First-principles data

PBEsol predicts that the (110) face of tetragonal Au3Ag2 (I4/mmm) (8.1 Å thin film) has a work function of 4.8 eV. PBEsol gives the (001) face of tetragonal Ni4InSn6 (I-42m) (14.1 Å thin film) a work function of 4.5 eV. GAM gives a thin (001)-oriented layer of Fe5Ni6Ge (approximately 10 Å thick, indexed in the ordered unit cell, with Co on the outermost Fe sites) a work function of 4.4 eV. LDA predicts that the (10-10) face of trigonal Zr3RuRh2 (P-3m1) (11.9 Å thin film) has a work function of 3.9 eV. PBEsol gives the (11-20) face of hexagonal Ag3Al (P-6m2) (4.3 Å thin film) a work function of 4.5 eV. vdW-DF-cx predicts that the (10-10) surface of LaIr (P63/mmc) (11.5 Å film) has a work function of 1.8 eV. PBEsol gives the (010) face of orthorhombic K2VCl3F (Immm) (9.8 Å thin film) (remark: not the ground state) a work function of 2.9 eV. PBEsol predicts that the (101) face of tetragonal YbPb (P4/mmm) (8.3 Å thin film) has a work function of 3.6 eV. PBEsol predicts that the (100) face of tetragonal SrRhCoSi2 (I-4m2) (4.0 Å thin film) has a work function of 3.8 eV. HISS predicts that the (11-20) face of rhombohedral Hf2S3 (R-3) (9.1 Å thin film) has a work function of 4.5 eV. r2SCAN+SOC gives the (110) face of tetragonal BaLa3 (P4/mmm) (10.5 Å thin film) a work function of 2.4 eV. LDA gives a thin (110)-oriented layer of TiV5 (parent-cubic {211} orientation, thickness of about 14 Å, with replacement of the outermost vanadium by chromium) a work function of 4.2 eV.